compound; system; functional; remark; result
alpha-quartz SiO2; B_Si-S_O complex, charge 0, spin 1/2, about C1 symmetry, nucleus: S with 1 Si at 2.09 Å, part of the defect and with the most spin; DD-PBE0 on HSE06 geometries; the isotropic part lacks core polarization; "isotropic ³³S hyperfine coupling a 15.5 MHz; axial ³³S hyperfine coupling b (A∥ = a + 2b) 84.4 MHz"
amorphous InGaZnO_x (In/Ga/Zn molar ratio 2/1/1); "O atom (bonded to 2 In and 2 Zn; 2.49 Å from the defect) at an O vacancy with one H 2.6 Å away (charge -1; as H on metal; the missing O was bonded to 1 In, 1 Ga and 2 Zn; the metals nearest to the vacant site are Ga at 1.6 Å, In at 1.7 Å, Zn at 2.2 Å, Zn at 2.3 Å and Zn at 3.6 Å)"; DFT (r2SCAN); "not checked against measurements; a learned potential made the glass; metals trap two of the electrons, and in HSE06 such forms are almost never as stable as charge +1; without the cell's charged background, about 0.2 eV higher per unit of positive charge; with the core hole its sign may differ"; "initial-state O 1s binding-energy shift (relative to its element's mean in the defect-free film) 0.01 eV; initial-state O 1s binding-energy shift (relative to the same atom without the defect) 0.14 eV"